{"formula": "CsPbBr3", "sg": "P4/mbm", "case": "electrons", "xc": "r2SCAN+SOC", "thermopower S with 1e+18 carriers/cm³ at 900 K [uV/K]": -455, "thermopower S with 1e+19 carriers/cm³ at 900 K [uV/K]": -264, "thermopower S with 1e+20 carriers/cm³ at 900 K [uV/K]": -115}